First-principles data

LaZnSn2 [P4/nmm] by HISS → volume 25.7 Å³/atom
CdPbSrO<sub>2</sub>Br<sub>2</sub> [No. 8] by HSEsol (remark: without LO-TO splitting) → top optical phonon 528 cm-1
Nb2Pd3Pt3 [C222] by RPA@r2SCAN → energy of mixing from NbPd3 and NbPt3 in the I4/mmm structure -25.41 meV/atom
W3Mo5 [Im-3m] by PBEsol → density of states within about 0.2 eV of the Fermi level 0.559 states/eV per atom
PtZrHfN [No. 187] by PBEsol → elastic constant C33 343.8 GPa, elastic constant C44 84.53 GPa, Poisson's ratio (Hill average) 0.366, longitudinal speed of sound in a polycrystal 4.654 km/s, transverse speed of sound in a polycrystal 2.139 km/s, elastic Debye temperature 289.9 K
AlB<sub>4</sub>N<sub>5</sub> [No. 119] by HSE06 → calculated band gap 4.61 eV
Cu2TeBr6 [R-3], +1.2% uniaxial strain along [1-100] by HSE06+D3 → calculated band gap 2.46 eV
stannite-type ZnCu<sub>2</sub>SiTe<sub>4</sub>, (100) plane strained biaxially by +2.4% by LDA (remark: without LO-TO splitting) → top optical phonon 346 cm-1